Calculated properties

GGA-PBEsol gives trigonal Ta₂ScK₃O₉ [P3̄m1, No. 164] a density of states within about 0.4 eV of the Fermi level of 0.568 states/eV per atom. r2SCAN+SOC predicts that orthorhombic Al₄Au₃MgSr₂ [C222, No. 21] has a density of states within about 0.4 eV of the Fermi level of 0.462 states/eV per atom. HSE gives hexagonal SnCa₃ [P6₃/m, No. 176] a calculated band gap of 0.00 eV. GGA-PBEsol gives molybdenum-site tantalum in hexagonal Mo₃Zn₂O₈ [P6₃mc, No. 186] (1 in 6) (remark: doubtful: this method may have relaxed the cell to another structure than the given one) a density of states within about 0.4 eV of the Fermi level of 0.181 states/eV per atom. MS-PBEl gives the (110) surface of Sc2PtPd [Fm-3m] (13.8 Å film) a density of states within about 0.2 eV of the Fermi level of 0.631 states/eV per atom. r²SCAN gives monoclinic CrCuGeS₄ [C2/m, No. 12] a lattice constant a of 12.09 Å, a lattice constant b of 7.083 Å and a lattice constant c of 6.976 Å. r²SCAN predicts that molybdenum-site strontium in β-molybdenum digermanide [I4/mmm, No. 139] (1 in 9) has a lattice constant a of 3.377 Å, a lattice constant c of 8.375 Å, a mean distance from the doped site to its 10 nearest neighbours of 2.889 Å and a change in volume per atom of 5.856 %. GGA-PBEsol predicts that a neutral Al vacancy in CaPtZnAl2 [I4mm] (25-atom cell) has a density of states within about 0.4 eV of the Fermi level of 0.484 states/eV per atom. optB88-vdW predicts that silicon-site antimony in tetragonal GaPd₂SrSi [P4/nmm, No. 129] (1 in 8) (remark: doubtful: it includes the strain energy of another functional's geometry) has a substitution energy of -0.08 eV. HSE predicts that orthorhombic Ag₅CuSc₄ [Cmmm, No. 65] has a calculated band gap of 0.00 eV. GGA-PBEsol gives manganese-site germanium (site 1 of 2) in rhombohedral CrMn₄Se₈ [R3̄m, No. 166] (1 in 8) a density of states within about 0.4 eV of the Fermi level of 0.515 states/eV per atom, a spin polarisation near the Fermi level of -22.20 %, a net spin moment of the cell of 27.65 μB and a largest spin moment on one atom of 3.905 μB. B1WC gives lithium-site zinc (4-fold site) in monoclinic ordered K₀.₄Li₀.₆I [C2/m, No. 12] (1 in 9) a calculated widest gap near the Fermi level of 2.299 eV, a calculated gap between filled and empty levels of 1.251 eV, a net spin moment of the cell of 1 μB and a largest spin moment on one atom of 0.311 μB. GGA-PBEsol predicts that cobalt-site iron in orthorhombic cobalt phosphosulfide (CoPS) [Pca2₁, No. 29] (1 in 8) has a calculated gap between filled and empty levels of 0.000 eV. DFT-LDA gives germanium-site aluminum (site 5 of 8) in monoclinic Ge₈S₃Se₄Te [Pm, No. 6] (1 in 16) a calculated widest gap near the Fermi level of 0.380 eV and a calculated gap between filled and empty levels of 0.000 eV. optB88-vdW predicts that a neutral iron antisite on the lanthanum site in rhombohedral FeTi₂LaO₆ [R3, No. 146] (40-atom cell) has a density of states within about 0.4 eV of the Fermi level of 0.499 states/eV per atom, a spin polarisation near the Fermi level of -83.04 %, a net spin moment of the cell of 17 μB and a largest spin moment on one atom of 3.501 μB. TM gives orthorhombic CdSrBaAs₂ [Cmc2₁, No. 36] a hole mass (harmonic mean over directions) of 0.277 m_e. MACE-MPA-0 (machine-learned potential) predicts that a neutral As-on-Cu antisite (12-fold site) in CaCu6As2 [P4/mmm] (36-atom cell, from the pure elements) has a formation energy of -0.04 eV. GGA-PBEsol gives yttrium-site tantalum in alpha-yttrium dicarbide (1 in 8) a lattice constant a of 3.559 Å, a lattice constant c of 6.092 Å, a mean distance from the doped site to its 10 nearest neighbours of 2.413 Å and a change in volume per atom of -4.430 %. DD-RSH-CAM gives a neutral phosphorus interstitial in monoclinic AlIn₂P₃ [Pm, No. 6] (24-atom cell) (remark: doubtful) a net spin moment of the cell of 0.500 μB and a largest spin moment on one atom of 0.131 μB. r²SCAN predicts that mercury-site antimony in zinc-blende mercury telluride (25% Sb) (remark: doubtful: two programs disagree under PBEsol) has a refractive index at 589 nm of 2.814 and an extinction coefficient at 589 nm of 2.024. DFT-LDA predicts that trigonal PtSeTe [P3m1, No. 156] has a density of states within about 0.2 eV of the Fermi level of 0.341 states/eV per atom and a mean Fermi velocity of 5.307 10⁵ m/s. AM05 predicts that η-Fe₅Si₃ has a density of states within about 0.4 eV of the Fermi level of 0.946 states/eV per atom, a spin polarisation near the Fermi level of -33.22 % and a largest spin moment on one atom of 1.673 μB. Experimentally, it has an ordered moment of 1.05 μB (D8_8 (Mn5Si3 type), for Fe, 0 K, 4d site). r2SCAN+rVV10 predicts that hexagonal Au₂Pd₃Sr [P6/mmm, No. 191] has a density of states within about 0.4 eV of the Fermi level of 0.528 states/eV per atom. GGA-PBEsol predicts that hexagonal SnPtMg₂ [P6₃/mmc, No. 194] has a density of states within about 0.2 eV of the Fermi level of 0.214 states/eV per atom, a shear modulus (Hill average) of 36.96 GPa, a Young's modulus (Hill average) of 97.75 GPa, an elastic constant C11 of 163.3 GPa, an elastic constant C12 of 117.6 GPa and an elastic constant C13 of 26.61 GPa.